Computed values

## amorphous hydrogenated silicon carbonitride (a-SiCN:H) containing 39 at.% hydrogen (Si36N22C28H54 model), reaction Si-CH3 + H2O → Si-OH + CH4 of one molecule with one Si-CH3 bond, lowest-lying among such bonds considered
PBE0-D3(BJ) on r2SCAN+rVV10 geometries results
remark: the same calculation in r2SCAN+rVV10 missed its lab check on reaction energies; the glass is a bond-switching model
reaction energy (from the free gas and the empty glass, with the by-product removed to the gas, negative if favourable): -1.56 eV

## gas-phase reaction Zn(acac)2(NHMe2) → Zn(acac)2 + HNMe2, acac: acetylacetonato
PBE0-D3(BJ) results
Zn-N distance to the leaving ligand in the reactant: 2.112 Å
total Wiberg-Mayer bond order to the leaving ligand: 0.18
relaxed force constant of the bond that breaks: 79 N/m
Bader charge on the leaving ligand in the reactant: 0.12 e
electronic dissociation energy to unrelaxed fragments: 119 kJ/mol

## complexation equilibrium [HfCl(OH)3(H2O)2] + H⁺ + Cl⁻ ⇌ [HfCl2(OH)2(H2O)2] + H2O in aqueous medium
ωB97M-V/SMD//B3LYP-D4 with 12 explicit outer waters plus a DLPNO-CCSD(T) correction found without them results
remark: not checked against measurements, and ωB97M-V/SMD's mean absolute error on binding constants is 1.8 log units
log10 of the equilibrium constant at 25 °C: 0.9

## hydroxylated m-HfO2(-111) slab with 2.3 singly coordinated and 2.3 bridge-bonded OH groups per nm² of surface, surface Hf atom (bonded to 6 O, and to O of the adsorbate; 1.5 Å below the adsorbate-free surface's top heavy atom) beside intact adsorbed AlMe2(OiPr), coverage 0.76 × 10¹⁴ cm⁻²
r2SCAN on r2SCAN+rVV10 geometries results
Bader charge of Hf (ground state): 2.68 e
Bader charge of Hf (with the core hole, counting its charge): 2.83 e

## polar orthorhombic (Pca21) Hf0.5Zr0.5O2 with Nd on 12.5% of the cation sites and compensating vacancies on 3.12% of the O sites, stress-free, one quasi-random Hf14Zr14Nd4O62 cell
DFT-HSE06 results
remark: not checked against measurements
lattice constant a: 5.297 Å
lattice constant b: 5.106 Å
lattice constant c: 5.161 Å

## aqueous cleavage of the Si-H bond of Si(OSiH3)(SiH3)(OH)-H (a cluster model of silicon with oxygen) by HF, 3 additional explicit water molecules, 1 M etchant, associative mechanism
ωB97M-V/SMD//B3LYP-D4 results
remark: this method missed its lab check
gas-phase electronic part of the Gibbs energy barrier at 25 °C: 20.4 kJ/mol
continuum solvation part of the Gibbs energy barrier at 25 °C: 0.7 kJ/mol
zero-point part of the Gibbs energy barrier at 25 °C: -1.3 kJ/mol
thermal enthalpy part of the Gibbs energy barrier at 25 °C: 0.1 kJ/mol
entropic (-TΔS) part of the Gibbs energy barrier at 25 °C: 49.6 kJ/mol

## molecular O2 interstitial defect in amorphous InGaO (In/Ga = 1/2), void-adjacent site where it sits as triplet O2 in charge state 0, neither O bonded to a metal
HSE06 (relaxed in HSE06) results
remark: a learned potential made the glass; not checked against measurements, and a related check on crystals missed; one site in one model; includes a lasting rearrangement of the glass
effective correlation energy U: -0.01 eV

## O vacancy near the interface of amorphous Al2O3 on bixbyite In2O3(001), 0.0 Å into the bixbyite In2O3 from interface 1, at a site bonded to 1 Al + 2 In
DFT-HSE06 results
remark: one site in one model; one charge is only metastable; not converged with the cell's size; this method missed its lab check
transition level above valence band of bixbyite In2O3 (+2/+1): 2.65 eV
transition level below conduction band of bixbyite In2O3 (+2/+1): -0.05 eV
transition level above valence band of amorphous Al2O3 (+2/+1): 2.82 eV
transition level below conduction band of amorphous Al2O3 (+2/+1): 2.61 eV

## single strontium adatom on suspended monolayer HfSe2 (1T polytype) without defects, adsorption configuration, supercell of 48 atoms excluding the adatom
HSE06+rVV10 on r2SCAN+rVV10 geometries results
remark: the spin state depends on the k-mesh
highest filled level relative to the vacuum (on the atom's side): -3.77 eV
lowest empty level relative to the vacuum (on the atom's side): -3.52 eV

## HfNi2Si2 (I4/mmm, no. 139), orientation-averaged, single crystal, diffuse surface scattering (p = 0)
r2SCAN + SOC + a Boltzmann size-effect model results
remark: not checked against measurements; its bulk resistivity comes from a calculation that missed its lab check
square-wire resistivity at 295 K (5 nm wide): 33.8 μΩ cm
square-wire resistivity at 295 K (10 nm wide): 23.4 μΩ cm
square-wire resistivity at 295 K (20 nm wide): 18.1 μΩ cm
square-wire resistivity at 295 K (50 nm wide): 15.0 μΩ cm

## amorphous Si3N4 with 4.3 NH2 and 4.3 NH per nm², MoCl5 adsorbed on a full inhibitor layer of hexafluoroacetylacetone (enol) (bound by Hhfac + NH2* → C5HO2F6* + NH3; 1.7 per nm²), less one molecule per cell,, 1.16 nm² cell
transition-state theory on HSE06-D3(BJ)//r2SCAN+rVV10 results
remark: not checked against measurements; one patch of a glass that a learned potential made; the slab has a lower form; with estimated vibrations
Arrhenius activation energy of molecular desorption (400 °C): 1.46 eV
log10 of the rate constant of molecular desorption in s⁻¹ (250 °C): 3.9
log10 of the rate constant of molecular desorption in s⁻¹ (400 °C): 7.1
log10 of the rate constant of molecular desorption in s⁻¹ (550 °C): 9.0

## alpha-AlF3 (01-12), 5-fold coordinated site, reaction Al* + 3 F* + 3 H(Me2amd)(g) → Al vacancy + Al(Me2amd)3(g) + 3 HF(g) (Me2amd = N,N'-dimethylacetamidinate) at a top Al atom (originally bonded to 5 F), 1.92 nm² supercell
HSE06-D3(BJ)//r2SCAN+rVV10 results
remark: r2SCAN+rVV10 missed its lab check on which materials etch
overall reaction energy per atom removed: 5.96 eV

## CNC(CH3)(O)NC/Ni(111)
optB88-vdW//rev-vdW-DF2 results
remark: the same calculation in rev-vdW-DF2 missed its lab check
formation energy (against CH4(g), NH3(g), H2O(g) and H2(g)): 6.15 eV

## the gas-phase dissociative ionization e⁻ + Ga(PH3) → Ga + PH3⁺ + 2 e⁻
B2GP-PLYP-D3(BJ)//ωB97X-D3(BJ) results
remark: not checked against measurements
thermochemical threshold energy at 0 K: 9.94 eV

## a-TiO2 (4.1 OH/nm²), reaction O-H* + MoOF4 → O-MoOF3* + HF, surface cell area 1.46 nm², p = 10 Pa
transition-state theory on optB88-vdW//r2SCAN+rVV10 results
remark: r2SCAN+rVV10 missed its lab check on sticking probabilities; one patch of a glass that a learned potential made
log10 of the net rate per site in s⁻¹, ignoring competing reactions (150 °C): 4.3
log10 of the net rate per site in s⁻¹, ignoring competing reactions (250 °C): 4.2
log10 of the net rate per site in s⁻¹, ignoring competing reactions (350 °C): 3.8
log10 of the net rate per site in s⁻¹, ignoring competing reactions (450 °C): 3.3

## dissociative electron attachment to gas-phase CF3CF=CH2 giving F⁻ + CH2CFCF2, parent molecule: 2,3,3,3-tetrafluoropropene
PBE0-D3(BJ)//ωB97X-D3(BJ) results
remark: not checked against measurements
thermochemical threshold energy at 0 K: 1.54 eV

## gas-phase reaction SiMe2(NMe2)2 → SiHMe2(NMe2) + MeN=CH2
ωB97M(2)//PBE0-D3(BJ) results
remark: not checked against measurements
reaction enthalpy at 298 K: 161.0 kJ/mol

## the aqueous cleavage of the Ga-As bond of Ga(OH)2(H2O)-AsH2 (a cluster model of GaAs) by OH⁻, 6 further explicit waters, etchant at 1 mol/L, hydrolysis
r2SCAN-D4/SMD//B3LYP-D4 results
remark: this method missed its lab check; the change with temperature is unreliable; rough, as its top isn't a saddle; the metal has fewer neighbors than in many solids, so may react far more easily than its film; the metal may hold too few waters; ωB97M-V's barriers on metals are below measured ones
log10 of the Eyring rate per bond in s⁻¹ (80 °C, 1 mol/L of etchant): 2.1

## InGaZnO4 (IGZO) (P2/m, no. 10), zinc vacancy paired with an interstitial hydrogen atom, Ga and Zn ordered in rows, charge 0, spin 1/2, about C1 symmetry, nucleus: O with 1 Ga at 1.89 Å and 1 Zn at 2.00 Å, with the most spin
DFT-HSE06 results
remark: this charge is never the stable one
net p spin on the atom (in its PAW sphere): 0.696 electrons

## bixbyite indium oxide, oxygen self-interstitial, charge -1, spin 1/2, about C1 symmetry, nucleus: In with 6 O at 2.14 to 2.23 Å, 3.64 Å from the atom with the most spin
PBEsol on HSE06 geometries results
remark: this charge is never the stable one; the isotropic part lacks core polarization
isotropic ¹¹⁵In hyperfine coupling a: -46.1 MHz
axial ¹¹⁵In hyperfine coupling b (A∥ = a + 2b): 1.68 MHz

## Si(100)(2×1) with two Cl atoms per dimer (one on each Si), etch step Cl2(g) → Cl (on a further Si) + Cl (on a further Si), with the surface's Si-Si parted (the first reaction of Cl2 near the C-Si back bond of (*Si)2CCl2; once the site has reacted with 1 Cl2; C in place of the reacting Si atom), cell area 1.18 nm²
rev-vdW-DF2//r2SCAN+rVV10 results
remark: r2SCAN+rVV10 missed its lab check on barriers; another bond may react more easily; includes the strain of a crowded layer
activation barrier (from the adsorbed state): 0.56 eV
transition-state energy (relative to the separated reactants): 0.34 eV
reverse barrier: 1.90 eV
overall barrier (largest rise from any state to a later one): 0.56 eV

## reaction Cu(cod)* → Cu(cyclo[CH2CH2CHCHCH2CHCHCH])* + H* on Cu(111), cod: 1,5-cyclooctadiene
rev-vdW-DF2 results
remark: this method missed its lab check; the barrier may be too low, as DFT didn't follow the whole path
activation barrier from the adsorbed reactant: 1.35 eV

## zinc-blende AlP (F-43m), interstitial Si, charge +2, no free-carrier scattering, 1e20 defects/cm³
HSE06 (partly with r2SCAN force constants) + T-matrix and Boltzmann transport results
remark: the same calculation in r2SCAN missed its lab check on dopants that give free carriers; the defect's scattering is probably a little low; rough, as an atom is too loosely held to be harmonic
mean phonon-defect scattering rate from the force-constant change alone (1 THz): 2.7 ns⁻¹
mean phonon-defect scattering rate from the force-constant change alone (1.5 THz): 270 ns⁻¹
mean phonon-defect scattering rate from the force-constant change alone (2 THz): 120 ns⁻¹
mean phonon-defect scattering rate from the force-constant change alone (3 THz): 51 ns⁻¹
mean phonon-defect scattering rate from the force-constant change alone (4 THz): 110 ns⁻¹
mean phonon-defect scattering rate from the force-constant change alone (6 THz): 97 ns⁻¹

## amorphous MoO3 slab with a surface OH density of 4.1 per nm², modeling the native oxide on molybdenum, reaction O-H* + Ru(chd)(CO)3 → O-Ru(CO)3(chd·H)* (Ru(chd)(CO)3 = tricarbonyl(1,3-cyclohexadiene)ruthenium), surface cell area 1.46 nm²
rev-vdW-DF2//r2SCAN+rVV10 results
remark: r2SCAN+rVV10 missed its lab check on barriers; one patch of a glass that a learned potential made
transition-state energy (relative to the separated reactants): 0.09 eV